Calculated properties

When LiCu3ZrTe4 (space group P-43m) (shear strain of +3.6% between the [001] and [110] directions) is calculated with LAK, the threshold energy for strong absorption (10 per micrometer) is 2.209 eV, the reflectance at 589 nm is 34.36 %, the optical constant n at 589 nm is 3.819, the extinction coefficient k at 589 nm is 0.226, the optical constant n at 193 nm is 2.204 and the extinction coefficient k at 193 nm is 1.782.
We ran M06 on ZrPtSSe3 (space group Cm) and found that its threshold energy for strong absorption (10 per micrometer) is 2.690 eV, its reflectance at 589 nm is 31.41 %, its optical constant n at 589 nm is 3.550, its extinction coefficient k at 589 nm is 0.000, its optical constant n at 193 nm is 2.485 and its extinction coefficient k at 193 nm is 1.794.
We ran r²SCAN+rVV10 on germane (GeH4) (space group C2/c) and found that its threshold energy for strong absorption (10 per micrometer) is 3.378 eV, its reflectance at 589 nm is 16.08 %, its optical constant n at 589 nm is 2.338, its extinction coefficient k at 589 nm is 0.040, its optical constant n at 193 nm is 1.546 and its extinction coefficient k at 193 nm is 1.260.
When Sb4Se2S3 (space group C2/c) is calculated with r²SCAN+rVV10, the threshold energy for strong absorption (10 per micrometer) is 1.585 eV, the reflectance at 589 nm is 38.50 %, the optical constant n at 589 nm is 3.877, the optical constant n at 193 nm is 1.420 and the extinction coefficient k at 193 nm is 1.816.
When Ag2MnSeO6 (space group R3) is calculated with r²SCAN, the threshold energy for strong absorption (10 per micrometer) is 1.970 eV, the reflectance at 589 nm is 29.09 %, the optical constant n at 589 nm is 3.168, the extinction coefficient k at 589 nm is 0.704, the optical constant n at 193 nm is 1.718 and the extinction coefficient k at 193 nm is 0.997.
When WSI4 (space group P-1) is calculated with r²SCAN+D3(BJ), the threshold energy for strong absorption (10 per micrometer) is 1.023 eV, the reflectance at 589 nm is 32.49 %, the optical constant n at 589 nm is 2.928, the extinction coefficient k at 589 nm is 1.385, the optical constant n at 193 nm is 1.599 and the extinction coefficient k at 193 nm is 0.975.
When Ba2Ga2O5 (space group Imma) is calculated with PBEsol, the threshold energy for strong absorption (10 per micrometer) is 3.639 eV, the reflectance at 589 nm is 15.80 %, the optical constant n at 589 nm is 2.294, the extinction coefficient k at 589 nm is 0.217, the optical constant n at 193 nm is 2.321 and the extinction coefficient k at 193 nm is 0.856.
When Ca3Ga2O6 (space group I4/mmm) (uniaxially strained by +2% along [100]) is calculated with TASK, the threshold energy for strong absorption (10 per micrometer) is 6.007 eV, the reflectance at 589 nm is 8.169 %, the optical constant n at 589 nm is 1.800, the extinction coefficient k at 589 nm is 0.000, the optical constant n at 193 nm is 2.061 and the extinction coefficient k at 193 nm is 0.185.